Relaxed structures from a DFT study of these cases:
- a 2-atom Sb cluster on TiN(111), with a full layer of F in the places of the next N
- a single Sb adatom on TiN(111), with a full layer of F in the places of the next N
- a 3-atom Sb cluster on TiN(111), with a full layer of F in the places of the next N
- a 4-atom Sb cluster on TiN(111), with a full layer of F in the places of the next N
- a 5-atom Sb cluster on TiN(111), with a full layer of F in the places of the next N
- a 6-atom Sb cluster on TiN(111), with a full layer of F in the places of the next N

They can include metastable forms and reference structures, such as a clean host or a free molecule. Learned potentials proposed many of the starting structures, and made any amorphous part.

A slab (F12N36O12Sb5Ti48, net moment 0.8 μB), relaxed in RPBE with the first 48 atoms held:
113
Lattice="10.3475 0 0 -5.1737 8.9612 0 0 0 27.9" pbc="T T F"
O 1.725 0 2
O 6.898 0 2
O -0.862 1.494 2
O 4.311 1.494 2
O 1.725 2.987 2
O 6.898 2.987 2
O -0.862 4.481 2
O 4.311 4.481 2
O -3.449 5.974 2
O 1.725 5.974 2
O -0.862 7.468 2
O 4.311 7.468 2
Ti 3.449 0 2.95
Ti 8.623 0 2.95
Ti 0.862 1.494 2.95
Ti 6.036 1.494 2.95
Ti -1.725 2.987 2.95
Ti 3.449 2.987 2.95
Ti 0.862 4.481 2.95
Ti 6.036 4.481 2.95
Ti -1.725 5.974 2.95
Ti 3.449 5.974 2.95
Ti -4.312 7.468 2.95
Ti 0.862 7.468 2.95
N 0 0 4.17
N 5.174 0 4.17
N 2.587 1.494 4.17
N 7.761 1.494 4.17
N 0 2.987 4.17
N 5.174 2.987 4.17
N -2.587 4.481 4.17
N 2.587 4.481 4.17
N 0 5.974 4.17
N 5.174 5.974 4.17
N -2.587 7.468 4.17
N 2.587 7.468 4.17
Ti 1.725 0 5.389
Ti 6.898 0 5.389
Ti -0.862 1.494 5.389
Ti 4.311 1.494 5.389
Ti 1.725 2.987 5.389
Ti 6.898 2.987 5.389
Ti -0.862 4.481 5.389
Ti 4.311 4.481 5.389
Ti -3.449 5.974 5.389
Ti 1.725 5.974 5.389
Ti -0.862 7.468 5.389
Ti 4.311 7.468 5.389
N 3.449 0 6.659
N 8.623 0 6.659
N 0.862 1.494 6.66
N 6.036 1.494 6.659
N -1.724 2.987 6.658
N 3.449 2.987 6.659
N 0.863 4.481 6.659
N 6.036 4.481 6.66
N -1.725 5.975 6.659
N 3.449 5.974 6.659
N -4.311 7.467 6.658
N 0.862 7.468 6.66
Ti 0 -0.001 7.922
Ti 5.173 0.001 7.922
Ti 2.588 1.493 7.926
Ti 7.76 1.494 7.925
Ti 0 2.988 7.926
Ti 5.174 2.986 7.925
Ti -2.586 4.48 7.922
Ti 2.586 4.481 7.922
Ti 0 5.973 7.925
Ti 5.173 5.976 7.925
Ti -2.587 7.469 7.925
Ti 2.588 7.467 7.926
N 6.899 0.001 9.161
N -0.863 1.495 9.162
N 4.312 1.494 9.155
N 1.724 2.988 9.161
N 6.899 2.986 9.157
N -0.861 4.48 9.155
N 4.311 4.481 9.161
N -3.45 5.976 9.161
N 1.725 5.974 9.157
N -0.863 7.468 9.161
N 4.312 7.467 9.155
N -3.448 8.96 9.157
Ti 3.45 0.005 10.27
Ti 0.863 1.489 10.269
Ti 6.031 1.495 10.269
Ti -1.727 2.994 10.269
Ti 3.451 2.984 10.269
Ti 0.861 4.484 10.269
Ti 6.04 4.478 10.269
Ti -1.723 5.968 10.269
Ti 3.447 5.977 10.27
Ti 0.863 7.466 10.269
Ti 6.031 7.472 10.269
Ti 3.454 8.957 10.269
F 0 0.001 11.574
F 2.586 1.494 11.572
F 7.761 1.492 11.562
F 0.001 2.986 11.564
F 5.173 2.988 11.569
F -2.588 4.482 11.571
F 2.587 4.48 11.565
F 0 5.976 11.569
F 5.174 5.973 11.565
F -2.586 7.467 11.562
F 2.586 7.469 11.572
F 0.001 8.96 11.568
Sb 9.197 1.986 15.869
Sb -2.055 6.238 15.905
Sb 5.86 4.837 15.973
Sb 6.426 2.184 16.056
Sb 0.018 4.475 16.088

A slab (F12N36O12Sb5Ti48, net moment 0.5 μB), relaxed in PBEsol with the first 48 atoms held:
113
Lattice="10.3475 0 0 -5.1737 8.9612 0 0 0 27.9" pbc="T T F"
O 1.725 0 2
O 6.898 0 2
O -0.862 1.494 2
O 4.311 1.494 2
O 1.725 2.987 2
O 6.898 2.987 2
O -0.862 4.481 2
O 4.311 4.481 2
O -3.449 5.974 2
O 1.725 5.974 2
O -0.862 7.468 2
O 4.311 7.468 2
Ti 3.449 0 2.95
Ti 8.623 0 2.95
Ti 0.862 1.494 2.95
Ti 6.036 1.494 2.95
Ti -1.725 2.987 2.95
Ti 3.449 2.987 2.95
Ti 0.862 4.481 2.95
Ti 6.036 4.481 2.95
Ti -1.725 5.974 2.95
Ti 3.449 5.974 2.95
Ti -4.312 7.468 2.95
Ti 0.862 7.468 2.95
N 0 0 4.17
N 5.174 0 4.17
N 2.587 1.494 4.17
N 7.761 1.494 4.17
N 0 2.987 4.17
N 5.174 2.987 4.17
N -2.587 4.481 4.17
N 2.587 4.481 4.17
N 0 5.974 4.17
N 5.174 5.974 4.17
N -2.587 7.468 4.17
N 2.587 7.468 4.17
Ti 1.725 0 5.389
Ti 6.898 0 5.389
Ti -0.862 1.494 5.389
Ti 4.311 1.494 5.389
Ti 1.725 2.987 5.389
Ti 6.898 2.987 5.389
Ti -0.862 4.481 5.389
Ti 4.311 4.481 5.389
Ti -3.449 5.974 5.389
Ti 1.725 5.974 5.389
Ti -0.862 7.468 5.389
Ti 4.311 7.468 5.389
N 3.449 0 6.611
N 8.622 0.001 6.612
N 0.862 1.494 6.612
N 6.036 1.494 6.612
N -1.724 2.987 6.612
N 3.449 2.987 6.612
N 0.862 4.481 6.612
N 6.036 4.481 6.613
N -1.725 5.974 6.612
N 3.45 5.974 6.611
N -4.311 7.467 6.611
N 0.862 7.468 6.612
Ti 0 -0.001 7.847
Ti 5.173 0.001 7.847
Ti 2.588 1.493 7.85
Ti -2.586 4.48 7.849
Ti 2.587 4.482 7.847
Ti 7.76 1.494 7.851
Ti -0.001 2.989 7.851
Ti 5.174 2.986 7.851
Ti 0 5.973 7.851
Ti 5.173 5.975 7.85
Ti -2.587 7.468 7.85
Ti 2.588 7.467 7.85
N 4.311 1.494 9.046
N -0.862 4.48 9.049
N 1.725 5.974 9.048
N 4.312 7.466 9.046
N -3.448 8.96 9.047
N 6.899 0.002 9.051
N -0.863 1.495 9.052
N 1.723 2.987 9.051
N 6.899 2.986 9.05
N 4.311 4.481 9.052
N -3.449 5.975 9.053
N -0.863 7.468 9.052
Ti 3.451 0.005 10.126
Ti 0.863 1.488 10.126
Ti 6.031 1.494 10.127
Ti -1.726 2.992 10.129
Ti 3.449 2.985 10.126
Ti 0.863 4.484 10.127
Ti 6.039 4.478 10.13
Ti -1.723 5.969 10.13
Ti 3.447 5.976 10.126
Ti 0.863 7.468 10.126
Ti 6.032 7.473 10.126
Ti 3.454 8.956 10.126
F 0.001 0 11.373
F 2.586 1.494 11.37
F 7.76 1.486 11.359
F 0.007 2.984 11.36
F 5.166 2.986 11.367
F -2.587 4.481 11.366
F 2.589 4.48 11.366
F 0.005 5.98 11.367
F 5.171 5.979 11.364
F -2.589 7.473 11.362
F 2.587 7.468 11.37
F 0 8.959 11.368
Sb 9.172 2.02 14.914
Sb 5.917 4.82 14.945
Sb -2.068 6.179 14.923
Sb 6.466 2.197 14.981
Sb -0.01 4.455 15.002

A slab (F12N36O12Sb5Ti48, net moment 1 μB), relaxed in RPBE with the first 48 atoms held:
113
Lattice="10.3475 0 0 -5.1737 8.9612 0 0 0 27.9" pbc="T T F"
O 1.725 0 2
O 6.898 0 2
O -0.862 1.494 2
O 4.311 1.494 2
O 1.725 2.987 2
O 6.898 2.987 2
O -0.862 4.481 2
O 4.311 4.481 2
O -3.449 5.974 2
O 1.725 5.974 2
O -0.862 7.468 2
O 4.311 7.468 2
Ti 3.449 0 2.95
Ti 8.623 0 2.95
Ti 0.862 1.494 2.95
Ti 6.036 1.494 2.95
Ti -1.725 2.987 2.95
Ti 3.449 2.987 2.95
Ti 0.862 4.481 2.95
Ti 6.036 4.481 2.95
Ti -1.725 5.974 2.95
Ti 3.449 5.974 2.95
Ti -4.312 7.468 2.95
Ti 0.862 7.468 2.95
N 0 0 4.17
N 5.174 0 4.17
N 2.587 1.494 4.17
N 7.761 1.494 4.17
N 0 2.987 4.17
N 5.174 2.987 4.17
N -2.587 4.481 4.17
N 2.587 4.481 4.17
N 0 5.974 4.17
N 5.174 5.974 4.17
N -2.587 7.468 4.17
N 2.587 7.468 4.17
Ti 1.725 0 5.389
Ti 6.898 0 5.389
Ti -0.862 1.494 5.389
Ti 4.311 1.494 5.389
Ti 1.725 2.987 5.389
Ti 6.898 2.987 5.389
Ti -0.862 4.481 5.389
Ti 4.311 4.481 5.389
Ti -3.449 5.974 5.389
Ti 1.725 5.974 5.389
Ti -0.862 7.468 5.389
Ti 4.311 7.468 5.389
N 8.622 0.002 6.659
N 0.863 1.494 6.664
N 6.038 1.493 6.659
N 3.448 2.989 6.659
N 8.622 2.986 6.657
N 0.864 4.481 6.658
N 6.036 4.481 6.663
N -1.726 5.976 6.659
N 3.448 5.973 6.657
N -4.31 7.468 6.658
N 0.862 7.468 6.663
N -1.725 8.96 6.657
Ti 5.169 0.005 7.925
Ti 2.593 1.492 7.925
Ti 7.761 1.496 7.926
Ti -0.005 2.993 7.924
Ti 5.171 2.982 7.923
Ti -2.58 4.479 7.924
Ti 2.588 4.482 7.926
Ti -0.003 5.969 7.924
Ti 5.17 5.979 7.924
Ti -2.586 7.469 7.925
Ti 2.594 7.466 7.924
Ti 5.171 8.956 7.924
N 4.311 1.493 9.135
N -0.863 4.48 9.135
N 4.311 7.467 9.135
N 6.901 0.005 9.172
N 9.48 1.494 9.166
N 1.727 2.992 9.172
N 6.902 2.983 9.166
N 4.306 4.482 9.166
N -3.447 5.979 9.172
N 1.728 5.97 9.166
N -0.868 7.469 9.166
N -3.446 8.957 9.166
Ti 3.462 0.022 10.27
Ti 0.859 1.489 10.269
Ti 6.008 1.499 10.271
Ti -1.711 3.009 10.27
Ti 3.468 2.965 10.271
Ti 0.834 4.485 10.271
Ti 6.033 4.475 10.268
Ti -1.706 5.953 10.269
Ti 3.462 5.997 10.27
Ti 0.86 7.463 10.269
Ti 6.008 7.473 10.27
Ti 3.467 8.939 10.27
F 7.761 1.493 11.545
F 2.587 4.48 11.543
F -2.587 7.467 11.546
F 0.004 0.007 11.594
F 2.58 1.495 11.586
F 0.004 2.982 11.586
F 5.178 2.993 11.595
F 7.754 4.483 11.586
F 0.002 5.981 11.594
F 5.179 5.969 11.582
F 2.58 7.47 11.584
F 0.004 8.956 11.585
Sb 3.227 5.907 15.693
Sb -3.005 6.041 15.664
Sb 5.324 4.063 16.374
Sb 5.201 7.859 16.44
Sb 6.357 5.963 18.329

A slab (F12N36O12Sb5Ti48, net moment 1 μB), relaxed in PBEsol with the first 48 atoms held:
113
Lattice="10.3475 0 0 -5.1737 8.9612 0 0 0 27.9" pbc="T T F"
O 1.725 0 2
O 6.898 0 2
O -0.862 1.494 2
O 4.311 1.494 2
O 1.725 2.987 2
O 6.898 2.987 2
O -0.862 4.481 2
O 4.311 4.481 2
O -3.449 5.974 2
O 1.725 5.974 2
O -0.862 7.468 2
O 4.311 7.468 2
Ti 3.449 0 2.95
Ti 8.623 0 2.95
Ti 0.862 1.494 2.95
Ti 6.036 1.494 2.95
Ti -1.725 2.987 2.95
Ti 3.449 2.987 2.95
Ti 0.862 4.481 2.95
Ti 6.036 4.481 2.95
Ti -1.725 5.974 2.95
Ti 3.449 5.974 2.95
Ti -4.312 7.468 2.95
Ti 0.862 7.468 2.95
N 0 0 4.17
N 5.174 0 4.17
N 2.587 1.494 4.17
N 7.761 1.494 4.17
N 0 2.987 4.17
N 5.174 2.987 4.17
N -2.587 4.481 4.17
N 2.587 4.481 4.17
N 0 5.974 4.17
N 5.174 5.974 4.17
N -2.587 7.468 4.17
N 2.587 7.468 4.17
Ti 1.725 0 5.389
Ti 6.898 0 5.389
Ti -0.862 1.494 5.389
Ti 4.311 1.494 5.389
Ti 1.725 2.987 5.389
Ti 6.898 2.987 5.389
Ti -0.862 4.481 5.389
Ti 4.311 4.481 5.389
Ti -3.449 5.974 5.389
Ti 1.725 5.974 5.389
Ti -0.862 7.468 5.389
Ti 4.311 7.468 5.389
N 8.622 0.001 6.612
N 0.862 1.494 6.615
N 6.037 1.494 6.612
N 3.448 2.989 6.612
N 8.622 2.986 6.611
N 0.864 4.481 6.612
N 6.036 4.481 6.615
N -1.725 5.976 6.612
N 3.449 5.973 6.611
N -4.31 7.467 6.612
N 0.863 7.468 6.615
N -1.725 8.96 6.611
Ti 5.17 0.005 7.849
Ti 2.592 1.492 7.849
Ti 7.761 1.495 7.849
Ti -0.004 2.992 7.849
Ti 5.171 2.983 7.849
Ti -2.581 4.479 7.85
Ti 2.588 4.482 7.85
Ti -0.002 5.97 7.85
Ti -2.586 7.469 7.849
Ti 2.593 7.466 7.85
Ti 5.171 8.957 7.85
Ti 5.17 5.979 7.85
N 4.311 1.493 9.033
N -0.863 4.48 9.033
N 4.311 7.467 9.035
N 6.9 0.004 9.059
N 9.481 1.495 9.054
N 1.726 2.99 9.059
N 6.901 2.984 9.055
N 4.307 4.482 9.056
N -3.448 5.978 9.06
N 1.728 5.971 9.056
N -0.866 7.469 9.054
N -3.446 8.958 9.055
Ti 3.459 0.017 10.125
Ti 0.86 1.49 10.124
Ti 6.015 1.498 10.126
Ti -1.715 3.003 10.125
Ti 3.463 2.97 10.126
Ti 0.841 4.484 10.126
Ti 6.034 4.476 10.125
Ti -1.709 5.959 10.124
Ti 3.458 5.991 10.129
Ti 0.86 7.464 10.125
Ti 6.015 7.473 10.126
Ti 3.463 8.946 10.125
F 0.001 0.005 11.393
F 2.583 1.494 11.385
F 7.761 1.494 11.359
F 0.002 2.983 11.385
F 5.175 2.99 11.394
F 2.584 4.473 11.358
F 7.759 4.482 11.387
F 0 5.978 11.391
F 5.182 5.971 11.383
F -2.585 7.468 11.361
F 2.58 7.476 11.385
F 0.002 8.959 11.385
Sb 3.263 5.918 14.753
Sb -3.046 6.04 14.762
Sb 5.307 4.097 15.43
Sb 5.194 7.834 15.497
Sb 6.289 5.963 17.371

A slab (F12N36O12Sb6Ti48), relaxed in r2SCAN+rVV10 with the first 48 atoms held:
114
Lattice="10.3475 0 0 -5.1737 8.9612 0 0 0 27.9" pbc="T T F"
O 1.725 0 2
O 6.898 0 2
O -0.862 1.494 2
O 4.311 1.494 2
O 1.725 2.987 2
O 6.898 2.987 2
O -0.862 4.481 2
O 4.311 4.481 2
O -3.449 5.974 2
O 1.725 5.974 2
O -0.862 7.468 2
O 4.311 7.468 2
Ti 3.449 0 2.95
Ti 8.623 0 2.95
Ti 0.862 1.494 2.95
Ti 6.036 1.494 2.95
Ti -1.725 2.987 2.95
Ti 3.449 2.987 2.95
Ti 0.862 4.481 2.95
Ti 6.036 4.481 2.95
Ti -1.725 5.974 2.95
Ti 3.449 5.974 2.95
Ti -4.312 7.468 2.95
Ti 0.862 7.468 2.95
N 0 0 4.17
N 5.174 0 4.17
N 2.587 1.494 4.17
N 7.761 1.494 4.17
N 0 2.987 4.17
N 5.174 2.987 4.17
N -2.587 4.481 4.17
N 2.587 4.481 4.17
N 0 5.974 4.17
N 5.174 5.974 4.17
N -2.587 7.468 4.17
N 2.587 7.468 4.17
Ti 1.725 0 5.389
Ti 6.898 0 5.389
Ti -0.862 1.494 5.389
Ti 4.311 1.494 5.389
Ti 1.725 2.987 5.389
Ti 6.898 2.987 5.389
Ti -0.862 4.481 5.389
Ti 4.311 4.481 5.389
Ti -3.449 5.974 5.389
Ti 1.725 5.974 5.389
Ti -0.862 7.468 5.389
Ti 4.311 7.468 5.389
N 3.449 0 6.625
N 8.623 0 6.625
N 0.862 1.494 6.625
N 6.036 1.493 6.625
N -1.725 2.987 6.625
N 3.449 2.987 6.625
N 0.862 4.481 6.625
N 6.036 4.481 6.625
N -1.725 5.974 6.625
N 3.449 5.974 6.625
N -4.311 7.468 6.625
N 0.862 7.468 6.625
Ti 0.001 0 7.875
Ti 5.174 0 7.875
Ti 2.587 1.494 7.873
Ti 7.76 1.494 7.873
Ti 0 2.988 7.873
Ti 5.174 2.987 7.873
Ti -2.587 4.481 7.875
Ti 2.587 4.481 7.875
Ti 0 5.975 7.874
Ti 5.174 5.974 7.873
Ti -2.587 7.468 7.873
Ti 2.587 7.468 7.873
N 1.725 -0.001 9.081
N 6.897 0 9.081
N -0.862 1.493 9.081
N 4.31 1.493 9.082
N 1.725 2.988 9.081
N 6.897 2.988 9.081
N -0.863 4.482 9.082
N 4.311 4.481 9.08
N -3.448 5.973 9.081
N 1.726 5.976 9.081
N -0.862 7.469 9.081
N 4.313 7.467 9.082
Ti 8.621 0 10.167
Ti 0.864 1.495 10.167
Ti 6.035 1.494 10.169
Ti 3.45 2.988 10.169
Ti 8.622 2.986 10.166
Ti 0.863 4.483 10.168
Ti 6.032 4.481 10.169
Ti -1.724 5.978 10.17
Ti 3.451 5.974 10.17
Ti -4.308 7.464 10.169
Ti 0.862 7.467 10.171
Ti -1.726 8.96 10.171
F 5.173 0.002 11.42
F 2.59 1.495 11.42
F 7.762 1.495 11.412
F -0.002 2.987 11.411
F 5.172 2.986 11.42
F -2.59 4.484 11.413
F 2.588 4.482 11.419
F 0.002 5.975 11.422
F 5.175 5.974 11.422
F -2.588 7.467 11.425
F 2.586 7.465 11.419
F -5.172 8.959 11.41
Sb 7.049 0.258 14.689
Sb 1.065 3.479 14.687
Sb -1.422 4.563 14.741
Sb 4.361 8.137 14.731
Sb 1.371 0.787 14.781
Sb 6.744 2.953 14.789

A slab (F12N36O12Sb6Ti48), relaxed in r2SCAN+rVV10 with the first 48 atoms held:
114
Lattice="10.3475 0 0 -5.1737 8.9612 0 0 0 27.9" pbc="T T F"
O 1.725 0 2
O 6.898 0 2
O -0.862 1.494 2
O 4.311 1.494 2
O 1.725 2.987 2
O 6.898 2.987 2
O -0.862 4.481 2
O 4.311 4.481 2
O -3.449 5.974 2
O 1.725 5.974 2
O -0.862 7.468 2
O 4.311 7.468 2
Ti 3.449 0 2.95
Ti 8.623 0 2.95
Ti 0.862 1.494 2.95
Ti 6.036 1.494 2.95
Ti -1.725 2.987 2.95
Ti 3.449 2.987 2.95
Ti 0.862 4.481 2.95
Ti 6.036 4.481 2.95
Ti -1.725 5.974 2.95
Ti 3.449 5.974 2.95
Ti -4.312 7.468 2.95
Ti 0.862 7.468 2.95
N 0 0 4.17
N 5.174 0 4.17
N 2.587 1.494 4.17
N 7.761 1.494 4.17
N 0 2.987 4.17
N 5.174 2.987 4.17
N -2.587 4.481 4.17
N 2.587 4.481 4.17
N 0 5.974 4.17
N 5.174 5.974 4.17
N -2.587 7.468 4.17
N 2.587 7.468 4.17
Ti 1.725 0 5.389
Ti 6.898 0 5.389
Ti -0.862 1.494 5.389
Ti 4.311 1.494 5.389
Ti 1.725 2.987 5.389
Ti 6.898 2.987 5.389
Ti -0.862 4.481 5.389
Ti 4.311 4.481 5.389
Ti -3.449 5.974 5.389
Ti 1.725 5.974 5.389
Ti -0.862 7.468 5.389
Ti 4.311 7.468 5.389
N 3.45 0 6.625
N 8.623 0 6.624
N 0.863 1.494 6.624
N 6.036 1.494 6.625
N -1.725 2.987 6.624
N 3.449 2.987 6.624
N 0.862 4.481 6.624
N 6.036 4.481 6.625
N -1.725 5.974 6.624
N 3.449 5.975 6.624
N -4.311 7.468 6.625
N 0.863 7.468 6.624
Ti 0 0 7.874
Ti 5.174 0 7.874
Ti 2.587 1.494 7.874
Ti 7.761 1.494 7.874
Ti 0 2.987 7.873
Ti 5.174 2.987 7.874
Ti -2.587 4.481 7.874
Ti 2.588 4.481 7.873
Ti 0 5.975 7.873
Ti 5.174 5.974 7.873
Ti -2.587 7.468 7.873
Ti 2.587 7.468 7.874
N 6.899 0.002 9.082
N -0.862 1.494 9.08
N 4.312 1.492 9.082
N 1.726 2.986 9.081
N 6.897 2.987 9.083
N -0.863 4.481 9.081
N 4.311 4.481 9.08
N 1.725 5.975 9.081
N 6.897 5.974 9.081
N -0.862 7.467 9.08
N 4.312 7.47 9.081
N -3.448 8.96 9.082
Ti 8.624 0.003 10.17
Ti 0.862 1.492 10.168
Ti 6.036 1.494 10.173
Ti 3.452 2.987 10.168
Ti 8.622 2.985 10.169
Ti 0.862 4.48 10.164
Ti 6.032 4.481 10.17
Ti -1.726 5.976 10.168
Ti 3.452 5.975 10.168
Ti -4.311 7.467 10.171
Ti 0.862 7.47 10.169
Ti -1.723 8.958 10.17
F 5.173 0 11.423
F 2.588 1.49 11.416
F 7.761 1.493 11.423
F 0.002 2.99 11.411
F 5.173 2.988 11.424
F 2.585 4.481 11.41
F 7.756 4.482 11.415
F 0.001 5.972 11.411
F 5.174 5.975 11.421
F -2.587 7.469 11.421
F 2.59 7.471 11.417
F -5.173 8.96 11.42
Sb 0.166 1.732 14.744
Sb -1.826 3.576 14.736
Sb 3.355 5.186 14.728
Sb 1.362 7.026 14.741
Sb 2.755 2.539 14.789
Sb -1.229 6.221 14.781

A slab (F12N36O12Sb6Ti48), relaxed in r2SCAN+rVV10 with the first 48 atoms held:
114
Lattice="10.3475 0 0 -5.1737 8.9612 0 0 0 27.9" pbc="T T F"
O 1.725 0 2
O 6.898 0 2
O -0.862 1.494 2
O 4.311 1.494 2
O 1.725 2.987 2
O 6.898 2.987 2
O -0.862 4.481 2
O 4.311 4.481 2
O -3.449 5.974 2
O 1.725 5.974 2
O -0.862 7.468 2
O 4.311 7.468 2
Ti 3.449 0 2.95
Ti 8.623 0 2.95
Ti 0.862 1.494 2.95
Ti 6.036 1.494 2.95
Ti -1.725 2.987 2.95
Ti 3.449 2.987 2.95
Ti 0.862 4.481 2.95
Ti 6.036 4.481 2.95
Ti -1.725 5.974 2.95
Ti 3.449 5.974 2.95
Ti -4.312 7.468 2.95
Ti 0.862 7.468 2.95
N 0 0 4.17
N 5.174 0 4.17
N 2.587 1.494 4.17
N 7.761 1.494 4.17
N 0 2.987 4.17
N 5.174 2.987 4.17
N -2.587 4.481 4.17
N 2.587 4.481 4.17
N 0 5.974 4.17
N 5.174 5.974 4.17
N -2.587 7.468 4.17
N 2.587 7.468 4.17
Ti 1.725 0 5.389
Ti 6.898 0 5.389
Ti -0.862 1.494 5.389
Ti 4.311 1.494 5.389
Ti 1.725 2.987 5.389
Ti 6.898 2.987 5.389
Ti -0.862 4.481 5.389
Ti 4.311 4.481 5.389
Ti -3.449 5.974 5.389
Ti 1.725 5.974 5.389
Ti -0.862 7.468 5.389
Ti 4.311 7.468 5.389
N 3.449 0 6.624
N 8.623 0.002 6.623
N 0.863 1.494 6.627
N 6.037 1.494 6.624
N -1.725 2.987 6.624
N 3.449 2.989 6.623
N 0.864 4.481 6.624
N 6.036 4.481 6.627
N -1.725 5.976 6.623
N 3.449 5.974 6.625
N -4.31 7.469 6.624
N 0.863 7.468 6.627
Ti 5.172 0.004 7.873
Ti 2.591 1.496 7.872
Ti 7.761 1.492 7.872
Ti -0.001 2.991 7.872
Ti 5.17 2.984 7.872
Ti -2.583 4.482 7.873
Ti 2.587 4.48 7.872
Ti -0.003 5.972 7.873
Ti 5.173 5.978 7.873
Ti -2.586 7.467 7.871
Ti 2.592 7.47 7.873
Ti 5.171 8.958 7.874
N 6.901 0.003 9.084
N 4.312 1.494 9.069
N 9.482 1.494 9.086
N 1.728 2.992 9.082
N 6.901 2.983 9.089
N -0.863 4.482 9.069
N 4.308 4.48 9.086
N -3.447 5.978 9.084
N 1.726 5.972 9.09
N -0.867 7.467 9.085
N 4.312 7.47 9.071
N -3.447 8.96 9.09
Ti 3.461 0.013 10.172
Ti 0.863 1.503 10.169
Ti 6.02 1.489 10.171
Ti -1.713 3.001 10.172
Ti 3.456 2.972 10.171
Ti 0.844 4.475 10.171
Ti 6.037 4.483 10.168
Ti -1.72 5.961 10.171
Ti 3.46 5.987 10.17
Ti 0.859 7.473 10.167
Ti 6.022 7.465 10.171
Ti 3.455 8.951 10.17
F 0.009 0.012 11.414
F 2.582 1.493 11.428
F 7.758 1.497 11.402
F 0.002 2.984 11.435
F 5.181 2.99 11.423
F 2.584 4.477 11.393
F 7.753 4.481 11.43
F 0.001 5.981 11.421
F 5.179 5.966 11.434
F -2.584 7.468 11.402
F 2.578 7.468 11.428
F 0.006 8.956 11.436
Sb 4.322 4.7 14.614
Sb 1.879 6.181 14.611
Sb 5.826 7.178 14.609
Sb 3.382 8.659 14.604
Sb 3.103 5.449 17.088
Sb 4.604 7.926 17.081

A slab (F12N36O12Sb6Ti48), relaxed in r2SCAN+rVV10 with the first 48 atoms held:
114
Lattice="10.3475 0 0 -5.1737 8.9612 0 0 0 27.9" pbc="T T F"
O 1.725 0 2
O 6.898 0 2
O -0.862 1.494 2
O 4.311 1.494 2
O 1.725 2.987 2
O 6.898 2.987 2
O -0.862 4.481 2
O 4.311 4.481 2
O -3.449 5.974 2
O 1.725 5.974 2
O -0.862 7.468 2
O 4.311 7.468 2
Ti 3.449 0 2.95
Ti 8.623 0 2.95
Ti 0.862 1.494 2.95
Ti 6.036 1.494 2.95
Ti -1.725 2.987 2.95
Ti 3.449 2.987 2.95
Ti 0.862 4.481 2.95
Ti 6.036 4.481 2.95
Ti -1.725 5.974 2.95
Ti 3.449 5.974 2.95
Ti -4.312 7.468 2.95
Ti 0.862 7.468 2.95
N 0 0 4.17
N 5.174 0 4.17
N 2.587 1.494 4.17
N 7.761 1.494 4.17
N 0 2.987 4.17
N 5.174 2.987 4.17
N -2.587 4.481 4.17
N 2.587 4.481 4.17
N 0 5.974 4.17
N 5.174 5.974 4.17
N -2.587 7.468 4.17
N 2.587 7.468 4.17
Ti 1.725 0 5.389
Ti 6.898 0 5.389
Ti -0.862 1.494 5.389
Ti 4.311 1.494 5.389
Ti 1.725 2.987 5.389
Ti 6.898 2.987 5.389
Ti -0.862 4.481 5.389
Ti 4.311 4.481 5.389
Ti -3.449 5.974 5.389
Ti 1.725 5.974 5.389
Ti -0.862 7.468 5.389
Ti 4.311 7.468 5.389
N 3.448 0.003 6.624
N 0.865 1.494 6.624
N 6.036 1.495 6.631
N -1.726 2.99 6.624
N 3.448 2.986 6.623
N 0.863 4.481 6.631
N 6.039 4.481 6.624
N -1.726 5.973 6.623
N 3.448 5.977 6.624
N -4.311 7.468 6.631
N 0.865 7.467 6.623
N 3.449 8.96 6.623
Ti -0.005 0.008 7.873
Ti 2.587 1.495 7.871
Ti 7.77 1.493 7.873
Ti -0.004 2.98 7.873
Ti 5.169 2.995 7.873
Ti -2.586 4.482 7.871
Ti 2.596 4.48 7.873
Ti -0.006 5.981 7.873
Ti 5.17 5.967 7.874
Ti -2.578 7.467 7.873
Ti 2.588 7.47 7.871
Ti -0.004 8.954 7.87
N -0.863 7.466 9.049
N 1.73 0.008 9.095
N -0.862 1.494 9.052
N 4.304 1.494 9.091
N 1.729 2.98 9.091
N 6.901 2.994 9.095
N -0.871 4.482 9.093
N 4.312 4.481 9.051
N -3.445 5.968 9.093
N 1.729 5.981 9.097
N 4.304 7.469 9.093
N 1.731 8.955 9.089
Ti 8.642 0.032 10.175
Ti 0.825 1.496 10.175
Ti 6.035 1.487 10.168
Ti -1.706 2.958 10.175
Ti 3.466 3.019 10.169
Ti 0.86 4.476 10.17
Ti 6 4.484 10.176
Ti 3.472 5.944 10.175
Ti -1.709 6.005 10.174
Ti -4.312 7.468 10.171
Ti 0.824 7.475 10.169
Ti -1.7 8.929 10.173
F 5.18 0.01 11.445
F 2.595 1.493 11.377
F 7.747 1.495 11.436
F 0.001 2.995 11.437
F 5.177 2.968 11.433
F -2.587 4.481 11.382
F 2.574 4.482 11.434
F 0.011 5.974 11.433
F 5.186 5.99 11.437
F -2.597 7.471 11.436
F 2.579 7.47 11.377
F -5.167 8.952 11.437
Sb 2.122 2.51 14.63
Sb 4.566 4.082 14.62
Sb 0.578 4.912 14.643
Sb 3.02 6.484 14.629
Sb 1.368 3.71 17.112
Sb 3.802 5.279 17.1
